LDA on r²SCAN+rVV10 geometries run on free-standing HfO2 slab (parent phase: tetragonal P42/nmc, orientation: (001), cation layers: 4), hkl for a 3.6 × 3.6 × 5.2 Å cell, adsorbate-free, in-plane cell optimized, areas quoted as cleaved (remark: not checked against measurements; the film left that phase as it relaxed, and what it became depends on the search) finished: surface excess energy per unit area relative to the parent crystal, averaged over both sides = 1.157 J m⁻², energy measured from that of the bulk P21/c monoclinic structure = 573.4 meV per cation, absolute electrostatic potential energy difference between the vacuum regions on either side of the slab = 0.00 eV